Calculated properties

A surface Ni atom (bonded to 4 Si, and to C of the adsorbate; 0.3 Å above the adsorbate-free surface's top heavy atom; one of 2 alike) beside intact adsorbed W(CO)6 on pristine NiSi(010) in the Pnma setting with b as the smallest lattice parameter (surface coverage 0.89 nm⁻²) was studied in r2SCAN on r2SCAN+rVV10 geometries (remark: the thin slab distorts; the surface is metastable, as it has a lower form; a bond of the surface opens), where its Q_Bader of Ni (ground state) equals -0.18 e, its net Bader charge of the core-ionized nickel atom, core-hole charge included equals 0.11 e and its initial-state ΔBE(Ni 2p3/2) range across like atoms (max − min) equals 0.32 eV.
Within r2SCAN on r2SCAN+rVV10 geometries, a surface Ni atom (bonded to 6 Al and 4 Ni, and to As of the adsorbate; level with the adsorbate-free surface's top heavy atom) beside intact adsorbed AsH3 on bare NiAl(110) (coverage 1.08 per nm²) (remark: at best metastable, as a reacted form is lower) is found to have a Q_Bader of Ni (ground state) of -1.39 e and a net Bader charge of the core-ionized nickel atom, core-hole charge included of -0.61 e.